Relaxed structures from a DFT study of the reaction NH3(g) + CH3* → NH2* + CH4(g) (exchange with a surface group; the molecule's H atom bonds to the surface group's C atom, and the rest of the molecule stays on the surface) at a surface In atom on otherwise clean InN(10-10)

They can include metastable forms and reference structures, such as a clean host or a free molecule. Learned potentials proposed many of the starting structures, and made any amorphous part.

A slab (CH23In48N49), relaxed in r2SCAN+rVV10 with the first 48 atoms held:
121
Lattice="14.1508 0 0 0 11.4112 0 0 0 25" pbc="T T F"
H 0 5.147 6
H 3.538 5.147 6
H 7.075 5.147 6
H 10.613 5.147 6
H 0 10.852 6
H 3.538 10.852 6
H 7.075 10.852 6
H 10.613 10.852 6
H 0 2.487 6.701
H 3.538 2.487 6.701
H 7.075 2.487 6.701
H 10.613 2.487 6.701
H 0 8.193 6.701
H 3.538 8.193 6.701
H 7.075 8.193 6.701
H 10.613 8.193 6.701
In 0 0 7.658
In 3.538 0 7.658
In 7.075 0 7.658
In 10.613 0 7.658
N 0 2.165 7.658
N 3.538 2.165 7.658
N 7.075 2.165 7.658
N 10.613 2.165 7.658
In 0 5.706 7.658
In 3.538 5.706 7.658
In 7.075 5.706 7.658
In 10.613 5.706 7.658
N 0 7.87 7.658
N 3.538 7.87 7.658
N 7.075 7.87 7.658
N 10.613 7.87 7.658
In 1.769 2.853 8.68
In 5.307 2.853 8.68
In 8.844 2.853 8.68
In 12.382 2.853 8.68
N 1.769 5.018 8.68
N 5.307 5.018 8.68
N 8.844 5.018 8.68
N 12.382 5.018 8.68
In 1.769 8.558 8.68
In 5.307 8.558 8.68
In 8.844 8.558 8.68
In 12.382 8.558 8.68
N 1.769 10.723 8.68
N 5.307 10.723 8.68
N 8.844 10.723 8.68
N 12.382 10.723 8.68
N 1.783 2.141 10.705
N 5.296 2.13 10.694
N 8.829 2.141 10.709
N 12.393 2.138 10.708
In 1.767 5.647 10.733
In 8.846 5.649 10.734
In 12.385 5.648 10.743
In 5.305 5.663 10.722
N 1.768 7.828 10.699
N 5.309 7.84 10.703
N 8.844 7.831 10.703
N 12.381 7.831 10.703
In 1.768 11.378 10.727
In 5.305 11.368 10.733
In 8.845 11.373 10.736
In 12.384 11.37 10.735
In 0.024 2.848 11.72
In 7.041 2.829 11.729
In 10.61 2.841 11.691
In 0.001 8.54 11.693
In 3.533 8.547 11.687
In 7.08 8.562 11.687
In 10.614 8.552 11.693
In 3.552 2.837 11.752
N 0.005 5.005 11.778
N 3.549 5 11.755
N 7.063 4.991 11.754
N 10.61 4.998 11.775
N 0.006 10.696 11.76
N 3.53 10.698 11.757
N 7.075 10.712 11.769
N 10.615 10.707 11.768
In 3.538 0.012 13.836
N 0.016 2.127 13.786
N 10.608 2.118 13.779
N 3.561 2.164 13.788
N 7.036 2.154 13.793
In 3.472 5.631 13.827
In 7.109 5.652 13.818
N 0.011 7.817 13.784
N 3.534 7.801 13.776
N 7.071 7.809 13.774
N 10.611 7.822 13.78
In 0.03 5.647 13.903
In 10.615 5.664 13.892
In 7.078 11.409 13.879
In 10.617 11.375 13.885
In 14.143 11.386 13.851
In 8.827 2.99 14.533
In 12.389 3 14.522
In 1.777 8.713 14.536
In 5.301 8.733 14.489
In 8.838 8.713 14.532
In 12.387 8.704 14.536
In 1.788 2.929 14.736
N 5.302 4.958 14.745
N 8.835 5.017 14.834
N 12.388 5.02 14.828
N 1.775 10.74 14.837
N 5.294 10.74 14.799
N 8.84 10.731 14.822
N 12.392 10.726 14.829
In 5.294 2.769 14.948
N 1.779 5.001 14.875
H 5.303 5.295 15.71
H 1.796 0.624 16.151
N 1.836 1.587 16.577
H 4.989 1.166 17.14
H 2.705 1.669 17.098
C 5.274 2.216 17.051
H 1.069 1.691 17.232
H 6.273 2.329 17.476
H 4.596 2.853 17.624

A slab (H19In48N49), relaxed in r2SCAN+rVV10 with the first 48 atoms held:
116
Lattice="14.1508 0 0 0 11.4112 0 0 0 25" pbc="T T F"
H 0 5.147 6
H 3.538 5.147 6
H 7.075 5.147 6
H 10.613 5.147 6
H 0 10.852 6
H 3.538 10.852 6
H 7.075 10.852 6
H 10.613 10.852 6
H 0 2.487 6.701
H 3.538 2.487 6.701
H 7.075 2.487 6.701
H 10.613 2.487 6.701
H 0 8.193 6.701
H 3.538 8.193 6.701
H 7.075 8.193 6.701
H 10.613 8.193 6.701
In 0 0 7.658
In 3.538 0 7.658
In 7.075 0 7.658
In 10.613 0 7.658
N 0 2.165 7.658
N 3.538 2.165 7.658
N 7.075 2.165 7.658
N 10.613 2.165 7.658
In 0 5.706 7.658
In 3.538 5.706 7.658
In 7.075 5.706 7.658
In 10.613 5.706 7.658
N 0 7.87 7.658
N 3.538 7.87 7.658
N 7.075 7.87 7.658
N 10.613 7.87 7.658
In 1.769 2.853 8.68
In 5.307 2.853 8.68
In 8.844 2.853 8.68
In 12.382 2.853 8.68
N 1.769 5.018 8.68
N 5.307 5.018 8.68
N 8.844 5.018 8.68
N 12.382 5.018 8.68
In 1.769 8.558 8.68
In 5.307 8.558 8.68
In 8.844 8.558 8.68
In 12.382 8.558 8.68
N 1.769 10.723 8.68
N 5.307 10.723 8.68
N 8.844 10.723 8.68
N 12.382 10.723 8.68
N 1.749 2.127 10.679
N 5.323 2.127 10.68
N 8.827 2.147 10.728
N 12.405 2.145 10.728
In 8.846 5.646 10.739
In 12.388 5.643 10.748
In 1.751 5.653 10.73
In 5.318 5.668 10.717
N 1.757 7.829 10.7
N 5.321 7.84 10.701
N 8.841 7.831 10.707
N 12.383 7.829 10.704
In 1.759 11.365 10.73
In 5.307 11.366 10.729
In 8.847 11.375 10.737
In 12.389 11.373 10.741
In 3.533 2.855 11.635
In 10.619 2.843 11.711
N 3.552 5.015 11.731
In 3.535 8.529 11.676
In 7.08 8.566 11.698
In 10.616 8.55 11.695
In 14.147 8.552 11.705
N 3.535 10.669 11.718
In 0.04 2.833 11.774
In 7.039 2.827 11.753
N 0.004 4.99 11.783
N 7.062 4.989 11.774
N 10.609 5 11.778
N 0.001 10.71 11.786
N 7.077 10.72 11.776
N 10.614 10.707 11.768
N 3.525 2.112 13.586
N 10.616 2.126 13.805
In 3.468 5.65 13.803
In 7.105 5.659 13.837
N 0.007 7.798 13.783
N 3.554 7.808 13.772
N 7.056 7.818 13.793
N 10.61 7.818 13.782
In 3.511 11.395 13.788
N 0.089 2.14 13.885
N 7.003 2.159 13.874
In 0.036 5.626 13.911
In 10.622 5.658 13.897
In 0.015 11.392 13.909
In 7.077 11.404 13.887
In 10.62 11.376 13.886
In 1.774 8.699 14.535
In 8.842 8.711 14.536
In 12.393 8.698 14.537
In 5.293 8.768 14.509
In 8.831 2.994 14.567
In 12.419 2.984 14.571
In 5.146 2.768 14.796
In 1.931 2.913 14.803
N 5.292 4.931 14.759
N 8.834 5.024 14.842
N 12.387 5.01 14.83
N 1.795 10.719 14.822
N 8.841 10.731 14.821
N 12.387 10.718 14.825
N 5.278 10.784 14.804
N 1.796 4.995 14.852
H 5.264 5.263 15.724
N 3.585 2.479 16.373
H 3.575 1.518 16.71
H 3.592 3.074 17.198
